PET-MAD-S 1.6 (machine-learned potential) gives Tl2LiIrCl6 (I4/m) an enthalpy of formation of -1.20 eV per atom.
r2SCAN gives Zr2InAlC (P4/mmm) a density ρ of 6.423 g cm⁻³, an average nearest-neighbor distance of 2.351 Å, a unit-cell parameter a of 4.641 Å, a lattice constant c of 4.037 Å and a Zr-site bond length averaged over the 2 nearest neighbours of 2.320 Å.
HSE06 gives GeSi5 (Cmc21) a theoretical energy band gap of 1.01 eV.
HSE06 predicts that r-BS (remark: doubtful: it includes the strain energy of another functional's geometry) has a ΔE (vs. R3m phase) of -5.05 meV per atom.
HSE06 predicts that LaTi2AlC (P4/mmm) has an enthalpy of formation of -0.16 eV per atom.
DD-r2SCANH predicts that Na2PbS2 (P-3m1) has a theoretical E_g^dir of 2.944 eV.
r2SCAN gives ordered Cs0.25Rb0.5K0.25F (Imm2) a lowest q = 0 optical phonon frequency ν_opt (minus sign if imaginary) of -58.06 cm-1, an orientationally averaged electronic relative permittivity ε_r,∞ of 2.071 and a long-wavelength index of refraction (isotropic average) of 1.439.
SevenNet-l3i5 (machine-learned potential) gives MnZnP2O7 (C2) a volume of 11.5 A^3/atom.